{"formula": "ZrHf5C3N3", "sg": "Cm", "xc": "SCAN", "volume [Å³/atom]": 11.9}
{"formula": "intermetallic NaZn2Ga2", "sg": "No. 139", "xc": "PET-MAD-S 1.6 (machine-learned potential)", "formation energy [eV/atom]": -0.12}
{"formula": "silicon nitride", "case": "(0001)-oriented film, about 7 Å thick, with Sb for the outermost N", "xc": "rev-vdW-DF2", "ionization energy [eV]": 5.38}
{"formula": "rock-salt tin telluride", "sg": "No. 225", "case": "neutral copper interstitial defect, 32-atom cell", "xc": "r2SCAN meta-GGA", "largest shift of a host atom [Å]": 0.197}
{"formula": "ordered Zr0.5Ti0.5Si", "sg": "No. 11", "case": "(010) surface, 3.7 Å film", "xc": "DFT (PBE)", "density of states within about 0.2 eV of the Fermi level [states/eV per atom]": 0.717}
{"formula": "SnPt2S2Se4", "sg": "C2", "case": "sheet, 2 layers", "xc": "rev-vdW-DF2", "electron affinity [eV]": 4.75}
{"formula": "intermetallic ZrWAl6", "sg": "No. 12", "case": "aluminum-site tin (next to 8 Al, 2 W and 2 Zr), under +1% of biaxial strain in the (001) plane ({101} on the underlying tetragonal axes), 8.33% Sn", "xc": "r2SCAN meta-GGA", "density of states within about 0.4 eV of the Fermi level [states/eV per atom]": 0.251}
{"formula": "FeB-type titanium monosilicide", "xc": "DFT-LDA", "formation energy [eV/atom]": -0.86, "experiment": "formation enthalpy = -39.2 kcal/mol (298 K)"}
{"formula": "α-NaFeO2-type SrHfN2", "sg": "No. 166", "xc": "PW91", "remark": "doubtful: it includes the strain energy of another functional's geometry", "formation energy [eV/atom]": -1.65}
{"formula": "ordered Bi2S1.5Te1.5", "sg": "No. 8", "case": "(010) surface, 4.2 Å film", "xc": "RPBE+D3", "electron affinity [eV]": 3.27}
{"formula": "CsAuIBr2", "sg": "Fmmm", "xc": "SevenNet-l3i5 (machine-learned potential)", "remark": "doubtful", "highest zone-centre vibration of the computed cell [cm⁻¹]": 213.8, "energy of mixing from CsAuBr3 and CsAuI3 in the I4/mmm structure [meV/atom]": -4.921}
{"formula": "2H-SnS2", "sg": "P-3m1", "xc": "PBE+D3(BJ)", "lattice constant a [Å]": 3.667, "lattice constant c [Å]": 5.800, "density [g/cm³]": 4.495, "mean distance to the nearest neighbour [Å]": 2.582, "mean distance from S to its 3 nearest neighbours [Å]": 2.582, "experiment": "a = 3.64, c = 5.87 Å (trigonal), density = 4.5 g/cm³ (hexagonal)"}
{"formula": "Pb2ZrTiO6", "sg": "P4mm", "case": "neutral O vacancy (next to 1 Ti), 30-atom cell", "xc": "DFT (PBEsol)", "mean outward shift of the defect site's first shell of neighbours [Å]": 0.223, "largest shift of a host atom [Å]": 0.223}
{"formula": "Ca6As2I3Br3", "sg": "P-4m2", "xc": "DFT (PBEsol)", "formation energy [eV/atom]": -1.74}
{"formula": "titanium platinum silicide (TiPtSi)", "sg": "No. 62", "case": "neutral titanium-site vacancy, 24-atom cell, from the pure elements", "xc": "MACE-MPA-0+D3(BJ) (machine-learned potential)", "formation energy [eV]": 3.44}
{"formula": "Fe5Rh2Pd3", "sg": "P4/mmm", "xc": "DFT (PBEsol)", "density of states within about 0.4 eV of the Fermi level [states/eV per atom]": 1.051, "spin polarisation near the Fermi level [%]": -30.15, "largest spin moment on one atom [μB]": 2.992}